Computed values

A (001)-oriented surface of fcc Ag (8.1 Å thick) was studied in MACE-MPA-0 (machine-learned potential), where its E$_{surf}$ equals 0.81 J m⁻². Measurements on Ag (Fm-3m) find a mean surface energy of 1.14 J/m² (crystal-vapor). A neutral Zn-on-Te antisite defect (Zn$_{Te}$) (next to 1 Cd and 3 Zn) in CdZnTe$_{2}$ (P3m1) (pure-element reservoirs, 36-atom supercell) was studied in DFT (PBE), where its energy of formation equals 3.23 eV. Within DFT (PBEsol), a (11$\bar{2}$0)-oriented surface of delafossite CuInO$_{2}$ (R$\bar{3}$m) (6.6 Å thick) is found to have an ionization energy of 4.75 eV. spinel CdIn$_{2}$O$_{4}$ was studied in HSE06@PBE, where its calculated largest E$_{g}$ near the Fermi energy equals 2.307 eV and its calculated gap between the highest occupied and lowest unoccupied levels equals 2.307 eV.